With r²SCAN with a full core hole, we obtain for an O atom (neighbours Ga at 1.91 Å (which has 4 O), In at 2.21 Å (4 O), In at 2.33 Å (6 O), In at 2.42 Å (6 O); 1.95 Å from the defect) at an O vacancy (charge +2; the missing O was bonded to 3 In and 1 Zn; nearest metals In at 2.2 Å, Zn at 2.3 Å, In at 2.4 Å, In at 2.6 Å and Ga at 3.1 Å) in amorphous form of InGaZnO4 (remark: such values missed their lab check; a learned potential made the glass) an O K-edge XAS onset shift vs. the same atom in the defect-free structure of -0.01 eV and an O K-edge XAS centroid shift vs. the same atom in the defect-free structure of -0.38 eV.